| formula | symmetry | system | functional | remark | result |
|---|---|---|---|---|---|
| gas-phase fragmentation of CuCl(NH₃)⁺ to Cl⁺ and neutral Cu(NH₃) | - | - | ωB97M-V//ωB97X-D3(BJ) | not checked against measurements; the double hybrid and the other functionals disagree | dissociation energy at 0 K 9.08 eV |
| β-silicon nitride | - | B_{Si}, charge 0, spin 1/2, about Cs symmetry, nucleus: N with 3 Si at 1.74 to 1.75 Å, 2.81 Å from the atom with the most spin, mean of 2 alike | r2SCAN on HSE06 geometries | in a test radical the isotropic part was over 25% off the all-electron value | ¹⁴N isotropic hyperfine coupling constant 7.40 MHz; ¹⁴N anisotropic hyperfine constant b (A∥ = a + 2b) 5.27 MHz |
| clean NiSi(010) slab (Miller indices referred to the Pnma cell with b shortest) | - | O atom (bonded to Si and 2 Ni of the surface) of reacted O3 (split into O (on Si) and 2 × O (on Ni and Si)), at a coverage of 0.89/nm² | PBEsol ΔSCF on r2SCAN+rVV10 geometries | its lab check passed, but had no case like this; the thin slab distorts; the surface is metastable, as it has a lower form; other products may be lower | O 1s BE (vs. EF, one-point calibration to experiment) 530.52 eV |
| tetragonal (P42/nmc) HfO₂ doped with 6.25 at.% Ce (cation basis) | - | εxx = εyy = -1% referred to the polar phase's (111) plane, this phase's own lowest-energy orientation, one SQS realization, Hf₃₀Ce₂O₆₄ | HSE06 on r2SCAN+rVV10 geometries | not checked against measurements; the tetragonal cell is distorted, and is tetragonal only on average | computed bandgap (counting any defect levels) 4.2 eV |
| glassy InGaZnO₄ | - | O atom (neighbours Zn at 1.93 Å (which has 5 O), Zn at 1.96 Å (4 O), Zn at 2.13 Å (4 O), In at 2.36 Å (6 O)), quenched structure 8, no defects, broadening of 1 eV, energy axis shifted so the ZnO peak matches experiment | r2SCAN with half a core hole | not checked against measurements; a learned potential made the glass | cross section at the 1st of 3 maxima in the O K-edge NEXAFS spectrum 1.22 Mb; oxygen K-edge photoabsorption cross section at peak 2 of 3 0.81 Mb; photoabsorption cross-section σ at the 3rd of 3 O K-edge peaks 0.67 Mb |
| coherent epitaxial Pd film on Pt(110) | - | - | r2SCAN+rVV10 | this method missed its lab check on wetting; the slab's magnetism may be an artefact | cohesive energy per atom of the first monolayer on the substrate, including film–substrate bonding, vs. free atoms (positive = bound) 4.73 eV |
| bare Ru(0001) | - | reaction Ru(tmm)(CO)3 → Ru(tmm)(CO)2* + CO* (Ru(tmm)(CO)3 = tricarbonyl(trimethylenemethane)ruthenium) at a full inhibitor layer of benzaldehyde (bound by benzaldehyde → C7H5O* + ½ H2; 2.5 per nm²), less one molecule per cell,, 1.57 nm² cell | optB88-vdW//r2SCAN+rVV10 | not checked against measurements; the inhibitors move aside, over an unknown barrier | energy of the adsorbed products relative to the separated reactants -2.02 eV |
| CO2 adsorbed on Ni-terminated δ-Ni2Si(100) (axes b < a < c) | - | - | r2SCAN+rVV10//rev-vdW-DF2 | the same calculation in rev-vdW-DF2 missed its lab check | chemisorption or physisorption energy (negative if bound) -0.65 eV; formation energy referenced to gas-phase H₂O, CH₄ and H₂ 1.67 eV |
| GaN (101̄0) (clean, 1 Al in nearest like top-layer site not bonded to reaction site) | - | reaction NH3(g) → NH2* + H* (dissociative adsorption; NH2 goes to the Ga atom and H to the N atom) at two bonded surface atoms (bare Ga and bare N), cell cross-section 1.32 nm² parallel to the surface | ωB97M-V//r2SCAN+rVV10 | not checked against measurements | energy of the product relative to the separated reactants -2.18 eV |
| reaction of the HF₂⁻ anion with SiH₂(OH)–Ge(SiH₃)₃ (model compound for SiGe) that cleaves the Si–Ge linkage in water | - | 3 extra explicit H2O, [etchant] = 1 M, associative pathway | ωB97M-V/SMD//B3LYP-D4 | this method missed its lab check; in ωB97M-V/SMD it lies below a neighboring minimum, so is no barrier from that side; the vibrations don't confirm a saddle | free energy of the second transition state (Si–Ge bond breaking) relative to the isolated reactants at 25 °C 21.8 kJ/mol |
| clean (111) surface of copper | - | reaction [C4H4N]* + HfCp(NMe2)3 → NMe2* + [C4H4N]Hf(C5H5)(NMe2)2* (HfCp(NMe2)3 = (cyclopentadienyl)tris(dimethylamido)hafnium) at a full inhibitor layer of pyrrole (bound by pyrrole → C4H4N* + ½ H2; 4.0 per nm²), 1.48 nm² slab cell, gas phase at 10 Pa | transition-state theory on rev-vdW-DF2//r2SCAN+rVV10 | not checked against measurements; from a constrained structure, not a true saddle; with estimated vibrations | log10 k_fwd (k_fwd in s⁻¹, adsorbed reactant) at 250 °C -3.0 |
| amorphous mixed oxide of indium, gallium and zinc in the atomic proportions 2:1:1 | - | O atom (bonded to 3 In; 3.89 Å from the defect) at an O vacancy holding one H (charge -1; as H on metal; the missing O was bonded to 1 Ga and 2 Zn; nearest metals Zn at 1.6 Å, Ga at 1.6 Å, Zn at 2.2 Å, Zn at 2.6 Å and In at 3.3 Å) | HSE06 on r2SCAN geometries | such values missed their lab check; a learned potential made the glass; the structure isn't a minimum in HSE06; it may ionize in a larger cell; metals trap two of the electrons, and in HSE06 such forms are almost never as stable as charge +1 | nuclear quadrupole coupling constant C_Q of ¹⁷O 5.70 MHz |
| IrH(CO)* → IrH* + CO* on Ir(111) | - | - | rev-vdW-DF2 | this method missed its lab check | activation energy (Ea) relative to the adsorbed reactant state 0.41 eV |
| amorphous mixed oxide of indium, gallium and zinc in the atomic proportions 2:3:1 | - | O atom (bonded to 1 In, 1 Ga and 1 Zn; 3.37 Å from the defect) at interstitial H (charge -1; as H on metal; nearest metals In at 1.8 Å, In at 2.1 Å, Ga at 2.9 Å, In at 3.0 Å and Ga at 3.4 Å) | HSE06 on r2SCAN geometries | such values missed their lab check; a learned potential made the glass; usually not the lowest form at this charge | nuclear quadrupole coupling constant C_Q of ¹⁷O 5.55 MHz |
| gaseous MoO2(NH2NH)F | - | - | ωB97X-D3(BJ) | - | permanent electric dipole moment (μ) 5.92 D |
| orthorhombic TiSi (titanium monosilicide) | Pnma, No. 62 | Oᵢ | RPBE | not checked against measurements | ΔEf relative to the most stable O site (Ti-rich limit set by E_f = 0 for a native defect) 2.43 eV; ΔEf relative to the most stable O site (Si-rich limit set by E_f = 0 for a native defect) 0.44 eV; relative formation energy of O (most stable site = 0) at chemical potentials midway between the two limits 0.83 eV |